Simulation summary

At the PET-MAD-S 1.6 (machine-learned potential) level, Mg2ZnAl6 in C2/m shows an energy of formation of 0.1 eV per atom. According to PBEsol, YInAl2N4 in I-4 has a volume of 13 Å³ per atom. At the PET-MAD-S 1.6 (machine-learned potential) level, zincblende zinc selenide in F-43m (+1.5% axial strain in the [111] direction) shows a mean lattice thermal conductivity at 300 K of 21.02 W/(m K), a lattice thermal conductivity across the c axis at 300 K of 20.84 W/(m K), a lattice thermal conductivity along the c axis at 300 K of 21.38 W/(m K) and a mean lattice thermal conductivity at 300 K with a single isotope of each element of 22.42 W/(m K). Experiment gives unstrained ZnSe (F-43m) a thermal conductivity of 0.19 W/(cm K) (298 K), a thermal conductivity of 0.19 W/(cm K) (300 K, lattice part) and a thermal conductivity of 18 W/(m K) (300 K, CVD material). According to SCAN, TaRhNi2 in P4/mmm has a density of states within about 0.2 eV of the Fermi level of 0.243 states/eV per atom and a mean Fermi velocity of 3.136 10⁵ m/s. At the HSE06 level, Na2CuAs in Cmcm (-1% axial strain in the [001] direction) shows a volume of 21 Å³ per atom. According to r2SCAN, Ag2CdSnS4 in I-42m has an energy of formation of -0.5 eV per atom. In the lab, Ag2CdSnS4 (phase not stated) shows a formation enthalpy of -383.3 kJ/mol (298 K). According to r2SCAN, Cu2InGaO4 in P-6m2 (remark: doubtful: two programs disagree under PBEsol) has a hole mass (harmonic mean over directions) of 3.188 m_e. According to MACE-MPA-0 (machine-learned potential), HfZn2Sb in I-4m2 has an energy of formation of -0.2 eV per atom.